First-principles data

With r²SCAN, we obtain for a neutral Mg_Ca center in Ca₄MgAg₃ (P4/mmm) (32-atom cell) a mean outward displacement of first-shell atoms from the defect site of -0.116 Å and a maximum host-atom displacement Δr_max of 0.453 Å. With SevenNet-0 (machine-learned potential), we obtain for Ta₂Ni₃PdAu₂ (C222) a cell volume per atom of 15 Å^3/atom. With HSE06, we obtain for Ga₃Al₁₀Zn₂P₆As₉ (Cm) (far pair) (remark: doubtful: it includes the strain energy of another functional's geometry) an E(pair) − E(isolated defects) of -0.090 eV. Calculations on a (110)-oriented TiTa₂Nb₂ surface (C2/m) (8.7 Å film) with PET-OMAD-S (machine-learned potential) yield a surface formation energy of 2.4 J m⁻². With LDA, we obtain for the (11-20) surface of Ti2Co2NiSi4 (P-3m1) (7.6 Å film) a workfunction of 4.4 eV. With PET-MAD-S 1.6 (machine-learned potential), we obtain for Ag4Sc4CdIn3Al4 (Immm) a G_VRH of 38.94 GPa, a VRH-averaged elastic modulus E of 99.69 GPa, a maximum zone-centre vibrational frequency of the computational cell of 277.9 cm⁻¹, an alloy formation enthalpy from the Pmmm parent compounds AgScInAl and AgScCdAl of 0.011 meV atom⁻¹, a ν_VRH of 0.280 and a polycrystalline longitudinal sound velocity of 4.494 km s⁻¹. With LDA (VWN), we obtain for Rh2Cu2Zn3 (R-3m) a mean density of states in a window of roughly ±0.4 eV centred on EF of 0.503 states/eV per atom. With r²SCAN, we obtain for the (110) surface of Nb5In (P4/mmm) (4.8 Å film) a mean density of states in a window of roughly ±0.2 eV centred on EF of 1.344 states/eV per atom. With BEEF-vdW, we obtain for CaMg₅P₄ (P3̄m1) an effective mass of electrons of 0.44 m_0. Calculations on a P_O center (next to 2 Mg and 4 Zn) in Mg₂ZnO₃ (I4/mmm) (1 in 15) with AM05 (remark: doubtful: the moment doesn't fit the electron count, so bands are partly filled on this k-mesh) yield a calculated maximum gap around the Fermi energy of 1.958 eV and a calculated highest occupied to lowest unoccupied eigenvalue gap of 0.000 eV. With r²SCAN, we obtain for a F_N center (site 1 of 2) in beta-Ta₂N (1 in 9) a ΔE_sub of 3.0 eV. Calculations on a neutral In vacancy (site 1 of 2) in In4GaAlN6 (P3) (36-atom cell) with r²SCAN yield a mean outward displacement of first-shell atoms from the defect site of 0.104 Å and a maximum host-atom displacement Δr_max of 0.253 Å. With MVS, we obtain for the (001) surface of ZrB12 (Fm-3m) (7.4 Å film) a mean density of states in a window of roughly ±0.2 eV centred on EF of 0.217 states/eV per atom. With r²SCAN, we obtain for ZrVO₄ (P2/c) a unit cell dimension a of 4.860 Å, a lattice parameter b of 5.154 Å and a c lattice constant of 5.020 Å. Calculations on BaSrCaLaTe4 (P2/m) with PET-OMAD-S (machine-learned potential) yield a formation energy per atom of -1.6 eV per atom. With PET-OMAD-S (machine-learned potential), we obtain for a neutral V_Al center in Ti₂RuAl₃ (P6₃/mmc) (36-atom cell, from the pure elements) an E_f of 2.4 eV. With HSE06, we obtain for Nb₃CrAl₂C₂ (P3m1) a mean density of states in a window of roughly ±0.4 eV centred on EF of 0.296 states/eV per atom. With HSE06, we obtain for a neutral Ptᵢ center in Ba₂Pt₃ (C2/c) (30-atom cell, Ba-rich) (remark: doubtful: it includes the strain energy of another functional's geometry) an E_f of 2.7 eV. Calculations on the (010) surface of TiRu3P2 (Pmc21) (20.4 Å film) with r²SCAN (remark: doubtful: the average over energy may be far from the value at the Fermi level itself, and can even change the other way) yield a mean density of states in a window of roughly ±0.2 eV centred on EF of 0.363 states/eV per atom. With rev-vdW-DF2, we obtain for CoTaNbSe₆ (Cm) (remark: doubtful: the cell and its end members may not have kept one structure) an alloy formation enthalpy from the C2/m parent compounds CoTa₂Se₆ and CoNb₂Se₆ of -0.084 meV atom⁻¹. Calculations on MnNi₅ (Cmmm) with HSE06 yield a net magnetization of 1.3 μB per atom. Calculations on a (110)-oriented Nb₃Ag₂ surface (I4/mmm) (9.5 Å film) with r2SCAN+D3(BJ) yield a workfunction of 4.5 eV. With N12, we obtain for trirutile Li₂GeF₆ a calculated energy band gap of 6.5 eV. With GGA-PBEsol, we obtain for Ga₂BP₂As (I4̄m2) a cell volume per atom of 18 Å^3/atom. Calculations on Bi3SbTe6 (P21/m) with r²SCAN (remark: without LO-TO splitting) yield a maximum zone-center phonon frequency (no LO-TO splitting) of 167 cm⁻¹. With r2SCAN+D3(BJ)-ATM, we obtain for a (001)-oriented Ti₂Rh surface (Cmcm) (4.3 Å film) (remark: doubtful: it includes the strain energy of another functional's geometry) a surface formation energy of 2.2 J m⁻². With r²SCAN, we obtain for a P_As center in Mn₄AlC₂As (P6̄m2) (1 in 4) a unit cell dimension a of 2.957 Å, a c lattice constant of 11.84 Å, a mean distance between the dopant and its 6 nearest neighbours of 2.430 Å and a relative change in mean atomic volume of -1.986 %. With GGA-PBEsol, we obtain for a neutral Zrᵢ center in Zr₃N₂ (R3̄c) (30-atom cell, Zr-rich) an E_f of 6.9 eV. With EAM (force field), we obtain for Fe₄Co₄Pt (Imm2) a G_VRH of 34.67 GPa, a VRH-averaged elastic modulus E of 97.01 GPa, a maximum zone-centre vibrational frequency of the computational cell of 269.8 cm⁻¹, a ν_VRH of 0.399, a polycrystalline longitudinal sound velocity of 4.435 km s⁻¹ and a polycrystalline shear wave velocity of 1.816 km s⁻¹. With HSE06, we obtain for the (010) surface of HfNbTi2O8 (Cmmm) (10.0 Å film) a net magnetization of 0.1 μB per atom. With PET-OMat-S (machine-learned potential), we obtain for CoPdNi₂ (P4/mmm) a bulk modulus of 189 GPa. Calculations on a (010)-oriented MgInBr₃ surface (Pnma) (5.9 Å film) with r2SCAN+rVV10 yield an EA of 2.8 eV.